Computed values

compound	system	method	remark	ΔE<sub>B</sub>(In 1s, initial state) with respect to the pristine-film In average [eV]	initial-state chemical shift of the In 1s XPS binding energy from the same atom's defect-free value [eV]
melt-quenched amorphous InGaZnO<sub>4</sub> (quench rate 270 K/ps)	In atom (bonded to 5 O; 2.90 Å from the defect) at interstitial H (charge +1; as a hydroxyl; nearest metals Zn at 2.3 Å, In at 2.5 Å, Zn at 2.8 Å, In at 2.9 Å and Zn at 3.1 Å)	DFT-r2SCAN	not checked against measurements; a learned potential made the glass; without the cell's charged background, about 0.2 eV higher per unit of positive charge; with the core hole its sign may differ	0.30	0.13